ZrMo4 (I4/m) by r2SCAN -> mean Bader charge (Zr) 1.15 e, mean Bader charge (Mo) -0.29 e
LiLaPH (P4/nmm) by r2SCAN -> mean Bader charge (Li) 0.85 e, mean Bader charge (La) 1.75 e, mean Bader charge (P) -1.94 e, mean Bader charge (H) -0.66 e